Calculated properties

When rock-salt SrO with 1 Mg for Sr in 16 formula units (stress-free) is calculated with DFT-PBEsol (remark: not checked against measurements), the formation energy with respect to 0.937 rocksalt SrO + 0.063 rocksalt MgO is 86.8 meV per formula unit.